[r2SCAN+rVV10] Si(nPr)(OMe)3 adsorbed on α-cristobalite SiO2(101) with 2.4 OSiMe3 and 2.4 OH per nm², adsorbed without dissociation, 0.61/nm² (remark: distant slab atoms move, so it may depend on the cell's size; one of several forms of this termination): O-H(surf)···O hydrogen bond length (shortest, H···O) = 1.72 Å, largest change in silicon-oxygen bond length on adsorption = 0.021 Å, largest change in carbon-oxygen bond length on adsorption = 0.017 Å